{"formula": "Al₂AgCo", "sg": "P4/mmm, tetragonal", "xc": "MACE-MPA-0 (machine-learned potential)", "lowest q = 0 optical phonon frequency ν_opt (minus sign if imaginary) [cm-1]": 83.70}
{"formula": "hexagonal GeSb2Te4", "sg": "R-3m", "case": "neutral Sb-on-Te antisite (next to 3 Ge and 3 Te), 28-atom cell", "xc": "DFT (LDA)", "D(E) averaged from about 0.4 eV below to about 0.4 eV above EF [states/eV per atom]": 0.476}